{"compound": "HfCuAl2", "space_group": "P4/mmm", "method": "PET-OMat-S (machine-learned potential)", "bulk modulus [GPa]": 112}
{"compound": "Sc2Ru3Pt", "space_group": "R-3m", "method": "DFT-PBEsol", "bulk modulus [GPa]": 207}
{"compound": "Y3LuGa3B", "space_group": "Cm", "method": "DFT-PBEsol", "bulk modulus [GPa]": 79}
{"compound": "Sc3CoRuNi", "space_group": "I4/mmm", "method": "DFT-PBEsol", "bulk modulus [GPa]": 136}
{"compound": "Mg3Sc2Ru", "space_group": "P4/mmm", "method": "MACE-MPA-0 (machine-learned potential)", "bulk modulus [GPa]": 51}
{"compound": "VMoP2", "space_group": "Pmm2", "system": "(1,1) superlattice", "method": "DFT-PBEsol", "bulk modulus [GPa]": 212}
{"compound": "Zr2MoAu", "space_group": "Fm-3m", "method": "EAM (force field)", "bulk modulus [GPa]": 153}
{"compound": "Nb4V3Mo2", "space_group": "P-3m1", "method": "PET-OMAD-S (machine-learned potential)", "bulk modulus [GPa]": 174}
{"compound": "AgCuGa2Se4", "space_group": "I-42m", "method": "DFT-PBEsol", "bulk modulus [GPa]": 65}
{"compound": "NbRh2Al", "space_group": "P4/mmm", "method": "DFT-PBEsol", "bulk modulus [GPa]": 229}
{"compound": "Al2SSe2", "space_group": "Imm2", "method": "PET-OMAD-S+D3(BJ) (machine-learned potential)", "bulk modulus [GPa]": 39}
{"compound": "Pt2CuAl4", "space_group": "P4/mmm", "method": "PET-MAD-S 1.6 (machine-learned potential)", "bulk modulus [GPa]": 134}